Simulation summary

formula  case  functional  remark  result
excess oxygen atom in a-Ta2N  most stable position in a single cell, tantalum neighbors at 2.07, 2.11, 2.12 and 2.14 Å  r2SCAN meta-GGA  a learned potential made the glass  Bader charge on O -1.30 e; partial atomic volume Ω_O (rough estimate) 3.9 Å^3; maximum host-atom displacement d_max (found for nitrogen) 1.25 angstrom
aqueous cleavage of the Si-O bond of Si(C3H7)(OH)2-OSiH3 (a cluster model of a low-k film or a silane's monolayer) by HF  with 3 extra explicit water molecules and 1 M etchant, via an associative route  ωB97M-V/C-PCM//B3LYP-D4  this method missed its lab check; in ωB97M-V/SMD it lies below a neighboring minimum, so is no barrier from that side  ΔG‡(TS2, H transfer) measured from the separated reactants at 25 °C 54.6 kJ mol⁻¹; G_rel of the 3rd TS (Si-O bond-breaking step, T = 25 °C, zero at isolated reactants) 43.3 kJ mol⁻¹
gaseous Sn(iPr)  name: isopropyltin  ωB97X-D3(BJ)  -  Hirshfeld atomic charge of Sn 0.18 e; net Hirshfeld charge on the isopropyl fragment -0.18 e; unpaired spin population on tin from Hirshfeld analysis 0.91; Hirshfeld spin population on the isopropyl ligand 0.09
the reactant complex of the gas-phase ligand exchange MoOCl3 + Al(CH3)3 → MoO(CH3)Cl2 + Al(CH3)2Cl  doublet  ωB97X-D3(BJ)  -  interatomic distance R(Mo-Cl) for the bond cleaved during the reaction 2.28 angstrom; Mayer bond order of the Mo–Cl bond broken in the reaction 1.10; interatomic distance R(Al-C) for the bond cleaved during the reaction 2.22 angstrom; Mayer bond order of the Al–C bond broken in the reaction 0.40; distance between the Mo and C atoms that become bonded in the reaction 2.24 angstrom; Mayer bond order of the Mo–C bond formed in the reaction 0.80